Formula	Space group	Case	Functional	Remark	Result
tetragonal AuScO₂	#123	on the lattice of AuAlO2	DFT-r2SCAN	-	density of electronic states g(E) within roughly 0.2 eV on either side of the Fermi level 0.493 states/eV per atom; average Fermi velocity 2.258 10⁵ m/s
CaCu5-type LaNi5	P6/mmm	-1.6% biaxial strain in the (0001) plane	WC	-	density of electronic states g(E) within roughly 0.2 eV on either side of the Fermi level 1.042 states/eV per atom; electron spin polarization in an energy window around EF -18.58 %; maximum site-projected spin moment 0.275 Bohr magnetons
tetragonal tungsten triselenide	#129	-	DFT-PBEsol	doubtful	density of electronic states g(E) within roughly 0.2 eV on either side of the Fermi level 0.308 states/eV per atom
hexagonal NbWS₂Se₂	#187	+2% biaxial strain in the (0001) plane	RPBE	-	density of electronic states g(E) within roughly 0.2 eV on either side of the Fermi level 0.519 states/eV per atom
Co4GeP	P-6m2	-	DFT-PBE	doubtful	density of electronic states g(E) within roughly 0.2 eV on either side of the Fermi level 0.883 states/eV per atom
trigonal Ni₂OTe	#156	on the lattice of Mn2OTe	DFT-PBEsol	-	density of electronic states g(E) within roughly 0.2 eV on either side of the Fermi level 1.180 states/eV per atom; average Fermi velocity 1.720 10⁵ m/s; electron spin polarization in an energy window around EF 3.62 %; maximum site-projected spin moment 1.061 Bohr magnetons
orthorhombic Zr₄CN₃	#47	on the lattice of Ti4CN3	DFT-PBEsol	-	density of electronic states g(E) within roughly 0.2 eV on either side of the Fermi level 0.251 states/eV per atom
L10 TiGa	#123	+1.6% biaxial strain in the (001) plane	WC	-	density of electronic states g(E) within roughly 0.2 eV on either side of the Fermi level 0.714 states/eV per atom; average Fermi velocity 4.182 10⁵ m/s